Calculations on cubic CuPdTiY in F-43m with r2SCAN+SOC (remark: doubtful) yield a calculated bandgap energy of 0.0 eV.

Calculations on VMoSSe3 in P3m1 with PBEsol+DMFT yield a calculated bandgap energy of 0.0 eV.